Calculated properties

Compound & Symmetry & Method & DOS within ~0.2 eV of E$_F$ [states/eV per atom] \\
\hline
YFeGa$_5$ & P4/mmm & PBEsol+SOC & 0.435 \\